tungsten nitride W₂N (space group I4₁/amd), unsupported nanowire of diameter 0.48 nm with its axis along [001], made, wire stoichiometry W₈N₄, 12 atoms in the 1D unit cell by r²SCAN (remark: this method missed its lab check on elements' work functions; magnetic here, unlike the bulk, perhaps spuriously; counted from a Fermi level inside its gap) → work function 3.80 eV
OH-terminated amorphous InGaZnO₄ (6.9 OH nm⁻²), band of the Ga-O stretch of OH bonded to Ga and W (mixed with the antisymmetric W-F stretch of F bonded to W; Ga-F stretch of F bonded to Ga and W; one mode per cell) at the reacting site before the step O-H* + O-WF5* → (O)2WF4* + HF (earlier: WF6 binds at O-H and loses F as HF), supercell cross-section 1.2 nm² by rev-vdW-DF2 (remark: such values missed their lab check in r2SCAN+rVV10; one small patch, and a learned potential made the glass) → harmonic wavenumber 557 cm-1
bare β-Si3N4(0001), C atom (bonded to 2 F and 2 C; C-F 1.33 Å, C-C 1.57 to 1.58 Å; one of 3 alike) of intact adsorbed octafluorocyclobutane, coverage 0.67 per nm² by HSE06 ΔSCF on r2SCAN+rVV10 geometries (remark: not checked against measurements; the surface is metastable, as it has a lower form; at best metastable, as a reacted form is lower; less sure, as electrons probably drifted into a level that the hole pulls down) → core-level C 1s binding-energy shift (relative to C bonded to 2 F and 2 C in gaseous C4F8) -0.19 eV
nickel silicide Ni₂Si (space group Pnma), bound P–vacancy pair, with the vacancy on the Ni site,, minimum-energy V_Ni site, P neighbors: 8 Ni, one Si relocated to give Si_Ni + V_Si by RPBE on rescaled r2SCAN geometries (remark: not checked against measurements; the lowest interstitial has a host atom off its site, which may take a high barrier to reach; in the undisturbed crystal it would dissolve less, bind to vacancies more strongly and perhaps move faster; includes the vacancy's move to another kind of site) → binding energy of interstitial P to the vacancy (positive if they attract, without zero-point energy) 2.19 eV, binding energy of interstitial P to the vacancy (positive if they attract, with zero-point energy from r2SCAN) 2.20 eV
beta-Ga₂O₃, sulfur at the oxygen position adjacent to the gallium vacancy, Ga site with 4 O neighbours at a mean 1.84 Å and O site with 3 Ga neighbours at a mean 1.87 Å, magnetic moment 0 μ_B at q = +1 and 1 μ_B at q = 0 by r²SCAN (remark: one charge is never the lowest (negative U); the same atoms are lower as another defect; it has rearranged away from the named sites; such energies were too low in their lab check) → vertical photoionization energy (electron release from charge 0) 2.56 eV
monoclinic HfO₂, calcium at the hafnium position adjacent to copper in an interstitial position, charge +1, atom: Ca with 7 O at 2.20 to 2.38 Å and 1 Cu at 2.56 Å, part of the defect by HSE06 ΔSCF on r2SCAN geometries (remark: such values missed their lab check, which had only other elements) → core-level Ca 2p binding-energy shift (relative to Ca on Hf's site at charge -2) 0.74 eV
single O atom inserted into amorphous W₆₄B₂₀N₁₆, single cell, lowest-energy site, W neighbors at 2.01, 2.04, 2.08 and 2.11 Å by r²SCAN (remark: a learned potential made the glass) → vibrational frequency of O in the fixed host (lowest of three modes) 519 cm⁻¹, vibrational frequency of O in the fixed host (middle of three modes) 567 cm⁻¹, vibrational frequency of O in the fixed host (highest of three modes) 636 cm⁻¹
aqueous [Pb(C2H5O7P2)(H2O)3]⁻, roughly square pyramidal, singlet, ligand bound by 2 phosphoryl O, protonated at alcohol O and phosphoryl O; ligand, in any protonation state: 1-hydroxyethane-1,1-diphosphonate by B3LYP-D4/C-PCM with no outer waters → shortest bond length from Pb to the ligand's phosphoryl O 2.385 Å, longest bond length from Pb to the ligand's phosphoryl O 2.406 Å, shortest bond length from Pb to water 2.653 Å, longest bond length from Pb to water 2.914 Å
aluminum nitride AlN, hafnium at the aluminum position adjacent to zinc at the aluminum position, charge -1, spin 1/2, about Cs symmetry, nucleus: N with 4 Al at 1.87 to 1.90 Å, 3.55 Å from the atom with the most spin by HSE → principal ¹⁴N hyperfine value (smallest in size) 22.9 MHz, principal ¹⁴N hyperfine value (middle in size) 23.0 MHz, principal ¹⁴N hyperfine value (largest in size) 27.5 MHz, core-polarization part of the isotropic ¹⁴N hyperfine coupling -0.95 MHz
low-cristobalite SiO₂(101) (single-silanol coverage: 4.9 nm⁻²), band of the Hf-O stretch of O bonded to Ge and Hf (mixed with the Ge-O stretch of O bonded to Ge and Hf; one mode per cell) at the reacting site after the step Ge-O-H* + HfCl4 → Ge-O-HfCl3* + HCl (earlier: GeCl4 binds at O-H and loses Cl as HCl, then H2O replaces the grafted group's Cl with OH, releasing HCl (three times)), supercell cross-section 1.6 nm² by GGA-PBEsol (remark: such values missed their lab check in r2SCAN+rVV10; the product may have lower forms) → harmonic wavenumber 523 cm-1
amorphous oxide of In and Zn in the atomic ratio 2:1, O atom (bonded to 3 In; 2.98 Å from the defect) at interstitial H (charge -1; as H on metal; nearest metals Zn at 1.7 Å, In at 2.0 Å, Zn at 2.5 Å, In at 3.1 Å and In at 3.3 Å) by r²SCAN (remark: not checked against measurements; a learned potential made the glass; usually not the lowest form at this charge; includes a lasting rearrangement of the glass; without the cell's charged background, about 0.2 eV higher per unit of positive charge; with the core hole its sign may differ) → initial-state O 1s binding-energy shift (relative to its element's mean in the defect-free film) -0.14 eV, initial-state O 1s binding-energy shift (relative to the same atom without the defect) -0.09 eV
clean copper (100) surface, ordered monolayer of the carboxylic acid C12H22O2 (R-COOH → RCOO* + ½ H2, R = undec-10-enyl) by optB88-vdW on rev-vdW-DF2 geometries (remark: not checked against measurements; a small difference, which magnifies errors) → reaction energy per added molecule (on going from 3.94 to 4.51 per nm², negative if favourable) -2.2 eV, reaction energy per added molecule (on going from 4.51 to 5.26 per nm², negative if favourable) -2.6 eV
CuAu-I ordered InGaAs₂ (space group P4̄m2), mercury at the gallium position, In and Ga in alternate (001) planes (the real alloy is mostly random), charge -1, atom: As with 1 Ga at 2.42 Å, 2 In at 2.59 Å and 1 Hg at 2.63 Å, 2.6 Å from the defect by HSE06 ΔSCF on r2SCAN geometries (remark: such values missed their lab check; one k-point can split like atoms by about 0.3 eV) → core-level As 3d binding-energy shift (relative to the perfect crystal) -0.52 eV
Ru(Me-amd)(CO)2 adsorbed on Ru(10-15) precovered with 23.6 B per nm², 1.69 nm² cell, Me-amd: N,N'-dimethylacetamidinate by optB88-vdW//rev-vdW-DF2 (remark: the same calculation in rev-vdW-DF2 missed its lab check on clean surfaces; the search may have missed a lower arrangement of the layer; it binds differently on the clean surface) → change in adsorption energy from the clean surface (positive if weaker) 0.09 eV
gaseous CoCp(CO)(thf), name: carbonyl(cyclopentadienyl)(tetrahydrofuran)cobalt by G0W0@ωB97X-D3(BJ)//ωB97X-D3(BJ) (remark: not checked against measurements; a ground state's spin is unsure) → binding energy of occupied level 1 (counted from the highest, with levels of like energy grouped) 6.4 eV, binding energy of occupied level 2 (counted from the highest, with levels of like energy grouped) 6.7 eV, binding energy of occupied level 3 (counted from the highest, with levels of like energy grouped) 6.8 eV, binding energy of occupied level 4 (counted from the highest, with levels of like energy grouped) 7.2 eV, binding energy of occupied level 5 (counted from the highest, with levels of like energy grouped) 7.7 eV, binding energy of occupied level 6 (counted from the highest, with levels of like energy grouped) 7.7 eV
amorphous Al2O3 with 7.2 OH per nm², reaction O-H* + WF6 → O-WF5* + HF (first ligand exchange), 1.11 nm² cell by transition-state theory on ωB97M-V//r2SCAN+rVV10 (remark: r2SCAN+rVV10 missed its lab check on barriers; one patch of a glass that a learned potential made; other bonds change too; the products lie above the transition state) → log10 of the rate constant of crossing the barrier in s⁻¹ (from the adsorbed state, 100 °C) 7.1, log10 of the rate constant of crossing the barrier in s⁻¹ (from the adsorbed state, 200 °C) 8.1, log10 of the rate constant of crossing the barrier in s⁻¹ (from the adsorbed state, 300 °C) 8.8, log10 of the rate constant of crossing the barrier in s⁻¹ (from the adsorbed state, 400 °C) 9.3
reaction Pt(CH2CHCH2)2* + H* → Pt(CH2CHCH2)* + CH3CHCH2* on Si-terminated PtSi(011) (axes b < a < c) precovered with 2.5 H per nm², cell cross-section 1.58 nm^2 by harmonic transition-state theory on RPBE//rev-vdW-DF2 (remark: the barrier may be too low, as DFT didn't follow the whole path; DFT didn't follow the whole path; may be too fast, as any rise to the separated fragments isn't counted) → log10 of the forward rate constant in s⁻¹ (200 °C, per site at unit coverages) -5.8, log10 of the forward rate constant in s⁻¹ (300 °C, per site at unit coverages) -2.5, log10 of the forward rate constant in s⁻¹ (400 °C, per site at unit coverages) -0.1
SiH2CH3 adsorbed on Si-terminated Mo3Si(110) precovered with 17.7 Si per nm², 1.35 nm² cell by optB88-vdW//rev-vdW-DF2 (remark: the same calculation in rev-vdW-DF2 missed its lab check on clean surfaces; the search may have missed a lower arrangement of the layer) → formation energy (against CH4(g), SiH4(g) and H2(g)) -0.39 eV, change in adsorption energy from the clean surface (positive if weaker) 0.50 eV
amorphous oxide of Ga and Zn in the atomic ratio 2:1, Ga atom (bonded to 4 O; 3.20 Å from the defect) at an O vacancy holding two H (charge 0; as two H on metals; the missing O was bonded to 2 Ga and 2 Zn; nearest metals Zn at 1.7 Å, Ga at 2.0 Å, Ga at 2.2 Å, Zn at 2.4 Å and Zn at 3.5 Å) by LAK on r2SCAN geometries (remark: such values missed their lab check; a learned potential made the glass) → quadrupole coupling C_Q of ⁷¹Ga 16.3 MHz
C on O's site with added H near the interface of amorphous Al2O3 on amorphous In3GaZn2O8, 0.3 Å into the amorphous Al2O3 from interface 1 by r²SCAN (remark: one site in one model; shallow levels aren't counted; the passivant doesn't stay bonded at the defect; includes a wider rearrangement of the stack) → stable charge across the gap of amorphous In3GaZn2O8 7 e
polar orthorhombic (Pca21) Hf0.5Zr0.5O2 with Be on 3.12% of the cation sites and compensating vacancies on 1.56% of the O sites, clamped to the polar phase's (111) plane at -2% biaxial strain, in its own lowest orientation, one quasi-random Zr16Hf15BeO63 cell by r2SCAN+rVV10 → mean Bader charge of Be 1.77 e, mean Bader charge of Hf 2.72 e, mean Bader charge of Zr 2.68 e, mean Bader charge of O -1.36 e
shorted FeCAP made of (001)-oriented Pca21 Hf₀.₅Zr₀.₅O₂ and (0001)-oriented, boron-terminated ZrB₂ electrodes, thickness = 8 cation planes, ordered alloy configuration, misfit strain applied to the AlB₂-type ZrB₂ electrodes, abrupt interfaces and a single domain assumed, polarization w.r.t. nonpolar cubic fluorite by HSE06 band edges on the r2SCAN+rVV10 line-up (remark: this method missed its lab check) → electron barrier (interface that the polarization points toward) 3.06 eV, hole barrier (interface that the polarization points toward) 2.75 eV
F_O in amorphous In-Ga-Zn-O (In:Ga:Zn = 1:3:2), O site, d(O–Ga) = 1.84, 1.85 Å and d(O–Zn) = 1.99 Å in the pristine structure, EF = E_CBM, chemical potentials from ½F₂ and ½O₂ by DD-PBE0 (remark: a learned potential made the glass; not checked against measurements; one site in one model; it settled at another place or with other bonds) → formation energy (charge +1) 0.19 eV
reaction MoCp(CO)2(NO)* → Mo(cyclo[CCHCHCHCH])(CO)2(NO)* + H* on Mo(321) precovered with 10.8 O per nm², cell cross-section 1.67 nm^2 by rev-vdW-DF2 (remark: this method missed its lab check on clean surfaces' barriers; the barrier may be too high, as the path starts above the reactants' lowest state) → activation barrier from the adsorbed reactant 1.88 eV, energy of the transition state relative to the gas-phase reactant -1.25 eV, energy of the transition state less that on the clean surface, both relative to the gas 3.88 eV